Simulation summary

r²SCAN+rVV10 run on Q³ α-cristobalite SiO2(101) surface (4.9 SiOH nm⁻²), gain peak (mostly the O-H stretch of weakly hydrogen-bonded OH bonded to Si; the lower in wavenumber of 2 such) in the infrared difference spectrum (after less before, reacting groups only, field normal to the surface, 20 cm-1 line width) of the step O-H* + RuCpEt(CO)2 → O-Ru(C5H5)(CO)2* + C2H6, 1.6 nm² cell (remark: such values missed their lab check in r2SCAN+rVV10; the product may have lower forms) finished: harmonic frequency ω = 3748 cm-1
r2SCAN run on wurtzite GaN (P63mc), F–P defect pair (FN–PN), charge +2, Cs symmetry, local vibrational mode: the 2nd highest of 4, in a phonon gap (remark: its lab check passed, but had no case like this; less sure, as it changed much in a smaller cell) finished: harmonic frequency ω = 503 cm-1, vibrational frequency in the harmonic approximation with a nearby nitrogen-14 atom replaced by nitrogen-15 = 497 cm-1
PBEsol at r²SCAN's lattice run on monoclinic ZrO2 (P21/c), Be on Zr's site, charge -2, C1 symmetry, local vibrational mode: the highest of 2 (remark: its lab check passed, but had no case like this) finished: harmonic frequency ω = 989 cm-1
HSE06 at r²SCAN's lattice run on ordered Hf0.5Zr0.5O2 (Pc), W–H defect pair (W(Hf)–H(i)), polar orthorhombic phase, Hf and Zr in alternate (001) planes, charge 0, C1 symmetry, local vibrational mode: the 3rd highest of 3 finished: harmonic frequency ω = 1213 cm-1
r²SCAN+rVV10 run on clean (-111) facet of m-HfO2, band of the symmetric C-H stretch of CH3 bonded to N (the lower in wavenumber of 2 such; 2 modes per cell) at the reacting site after the step SiMe2(NMe2)2 → SiMe2(NMe2)* + NMe2*, 1.3 nm² cell (remark: such values missed their lab check in r2SCAN+rVV10; the product may have lower forms) finished: intensity-weighted average harmonic wavenumber = 2903 cm-1, Morse-corrected vibrational frequency = 2767 cm-1, harmonic wavenumber with deuterium substituted for hydrogen = 2088 cm-1
r²SCAN+rVV10 run on otherwise H-covered Si(110), band of the Si-H stretch of SiH bonded to three Si (3 modes per cell) beside the reacting site before the step SiHCl3(g) → SiHCl2* + Cl* (at two bonded surface atoms (bare Si and bare Si)), 1.3 nm² cell finished: intensity-weighted average harmonic wavenumber = 2149 cm-1, Morse-corrected vibrational frequency = 2070 cm-1, harmonic wavenumber with deuterium substituted for hydrogen = 1546 cm-1
HSE06 at r²SCAN's lattice run on zinc-blende GaP (F-43m), N on P's site next to O on P's site, charge +1, Cs symmetry, local vibrational mode: the 3rd highest of 6, shared by the defect's N and O finished: harmonic frequency calculated in the 64-atom host supercell with one k-point = 451 cm-1
rev-vdW-DF2 run on Ir(111) (clean), band of the symmetric Ir-O stretch of OH bonded to two Ir (one mode per cell) at the reacting site after the step H2O → OH* + H* (H2O dissociates at a bond to H), 1.0 nm² cell (remark: such values missed their lab check in r2SCAN+rVV10; the product may have lower forms) finished: harmonic frequency ω = 422 cm-1